First-principles data

* low-density a-InGaZnO₄ (ρ = 5.24 g/cm³), O atom (bonded to 2 Ga and 1 Zn at 1.84 to 1.95 Å), quenched sample no. 4, free of defects: r2SCAN with semicore states (remark: such values missed their lab check; a learned potential made the glass) ¹⁷O quadrupolar coupling constant C_Q 5.67 MHz